formula; system; theory; remark; result
gaseous GaMe3(C2H4); name: (ethylene)trimethylgallium; ωB97M-V//ωB97X-D3(BJ); not checked against measurements; "first vertical ionization energy 9.20 eV; IP_ad 8.16 eV; AEA 0.34 eV; vertical detachment energy of the anion 1.83 eV"
gaseous OsO3; name: osmium trioxide; r2SCAN-D4//ωB97X-D3(BJ); -; first vertical ionization energy 11.23 eV
gaseous TaO(OMe)2; name: dimethoxooxotantalum; B2GP-PLYP-D3(BJ)//ωB97X-D3(BJ); not checked against measurements; "first vertical ionization energy 7.61 eV; IP_ad 7.12 eV; electron affinity (vertical) 0.87 eV; AEA 1.00 eV; vertical detachment energy of the anion 1.10 eV"
gaseous Al(NMe2)2; name: bis(dimethylamido)aluminium; CCSD(T)//ωB97X-D3(BJ); not checked against measurements; "first vertical ionization energy 7.13 eV; IP_ad 6.27 eV; electron affinity (vertical) 0.80 eV; AEA 1.22 eV; vertical detachment energy of the anion 1.53 eV"
gaseous OsF4; name: osmium tetrafluoride; ωB97M-V//ωB97X-D3(BJ); "not checked against measurements; a ground state's spin is unsure"; "first vertical ionization energy 11.75 eV; IP_ad 11.33 eV; electron affinity (vertical) 3.97 eV; AEA 4.09 eV"
gaseous Te(SiMe3); name: (trimethylsilyl)tellurium; CCSD(T)//ωB97X-D3(BJ); not checked against measurements; "first vertical ionization energy 8.17 eV; IP_ad 7.94 eV; electron affinity (vertical) 2.07 eV; AEA 2.23 eV; vertical detachment energy of the anion 2.40 eV"
gaseous Hf(EtCp)(NMe2)2; name: bis(dimethylamido)(ethylcyclopentadienyl)hafnium; r2SCAN-D4//ωB97X-D3(BJ); not checked against measurements; "first vertical ionization energy 5.43 eV; first adiabatic ionization energy (cation relaxes to a rearranged structure) 4.91 eV"
gaseous HfF4(thf); name: tetrafluoro(tetrahydrofuran)hafnium; ωB97M-V//ωB97X-D3(BJ); not checked against measurements; "first vertical ionization energy 11.19 eV; adiabatic ionisation potential (AIP) for forming the cation as weakly bound fragments 10.03 eV"
gaseous BOF; name: fluorooxoboron; B2GP-PLYP-D3(BJ)//ωB97X-D3(BJ); not checked against measurements; "first vertical ionization energy 13.52 eV; IP_ad 13.04 eV"
gaseous Si(vinyl)2; name: divinylsilicon; ωB97M-V//ωB97X-D3(BJ); not checked against measurements; "first vertical ionization energy 8.19 eV; IP_ad 7.71 eV; electron affinity (vertical) 0.70 eV; AEA 0.88 eV; vertical detachment energy of the anion 0.90 eV"
gaseous (CH2SiH3)2; name: 1,4-disilabutane; PBE0-D3(BJ)//ωB97X-D3(BJ); -; "first vertical ionization energy 9.88 eV; IP_ad 8.95 eV"
gaseous Zr(CF3)(OMe)3; name: trimethoxo(trifluoromethyl)zirconium; PBE0-D3(BJ)//ωB97X-D3(BJ); not checked against measurements; "first vertical ionization energy 9.53 eV; first adiabatic ionization energy (cation relaxes to a rearranged structure) 8.67 eV; AEA 0.26 eV; vertical detachment energy of the anion 1.35 eV"
gaseous ScCl2(SMe); name: dichloro(methanethiolato)scandium; PBE0-D3(BJ)//ωB97X-D3(BJ); not checked against measurements; "first vertical ionization energy 9.44 eV; IP_ad 8.81 eV; electron affinity (vertical) 1.34 eV; AEA 1.57 eV; vertical detachment energy of the anion 1.82 eV"
gaseous [TaCl5]2; name: tantalum pentachloride dimer; B2GP-PLYP-D3(BJ)//ωB97X-D3(BJ); not checked against measurements; "first vertical ionization energy 10.86 eV; IP_ad 9.79 eV; electron affinity (vertical) 2.65 eV; AEA 3.00 eV; vertical detachment energy of the anion 3.31 eV"
gaseous SnClI; name: chloroiodotin; B2GP-PLYP-D3(BJ)//ωB97X-D3(BJ); not checked against measurements; "first vertical ionization energy 9.35 eV; IP_ad 9.16 eV; AEA 1.72 eV"
gaseous TiCl4(PMe3); name: tetrachloro(trimethylphosphine)titanium; PBE0-D3(BJ)//ωB97X-D3(BJ); not checked against measurements; "first vertical ionization energy 8.98 eV; IP_ad 8.16 eV; electron affinity (vertical) 2.01 eV; AEA 2.49 eV; vertical detachment energy of the anion 2.84 eV"